Calculated properties

Calculations on Sc on Mg's site next to interstitial H in MgO [Fm-3m] (charge 0, atom: Sc with 1 H at 1.72 Å and 6 O at 2.17 to 2.19 Å, part of the defect) with r2SCAN yield a Bader charge of Sc (ground state) of 1.92 e. With r2SCAN, we obtain for vacancy-mediated migration of Sc in niobium [Im-3m] (substituting for Nb, as a complex with a vacant Nb site) a Bader charge of Sc (in the lowest state) of 1.29 e, a magnetic moment of Sc (in the lowest state) of 0 μB, a relaxation volume (in the lowest state) of -4.2 Å³ and a shortest Sc-Nb distance (in the lowest state) of 2.89 Å. With r2SCAN, we obtain for the Vac_{Sc}–N_{O} pair in cubic scandium oxide (charge +2, on the Sc site with 6 O at 2.08 to 2.16 Å, atom: Sc with 5 O at 2.01 to 2.11 Å, 2.3 Å from the defect) a Bader charge of Sc (ground state) of 2.02 e and a change in the Bader charge of Sc (from the perfect crystal) of -0.05 e. With r2SCAN, we obtain for Sc migration by the vacancy mechanism in AuAl2 [Fm-3m] (on Al's site, paired with a vacancy of Al) a Bader charge of Sc (at the transition state) of 1.64 e, a magnetic moment of Sc (at the transition state) of 0 μB, a relaxation volume (at the transition state) of 8.9 Å³, a shortest Sc-Au distance (at the transition state) of 2.67 Å and a shortest Sc-Al distance (at the transition state) of 3.07 Å. With r2SCAN, we obtain for the Vac_{C}–Sc_{Si} pair in 4H-silicon carbide (4H polytype, charge -1, on the C site with 4 Si at 1.88 to 1.90 Å and the Si site with 4 C at 1.88 to 1.89 Å, atom: Sc with 4 C at 2.15 to 2.90 Å and 1 Si at 2.70 Å, part of the defect) (remark: the ground state's spin is unsure; the vacancy's electrons may be shared out unevenly) a Bader charge of Sc (ground state) of 1.61 e. Calculations on vacancy-mediated migration of Sc in titanium diboride [P6/mmm] (substituting for Ti, as a complex with a vacant Ti site) with r2SCAN yield a Bader charge of Sc (at the transition state) of 1.55 e, a magnetic moment of Sc (at the transition state) of 0 μB, a relaxation volume (at the transition state) of 8.2 Å³, a shortest Sc-B distance (at the transition state) of 2.39 Å and a shortest Sc-Ti distance (at the transition state) of 3.00 Å. With r2SCAN, we obtain for the Sc_{Ga}–S_{N} pair in gallium nitride (charge +1, atom: Sc with 4 N at 2.03 to 2.44 Å and 1 S at 2.48 Å, part of the defect) a Bader charge of Sc (ground state) of 1.84 e.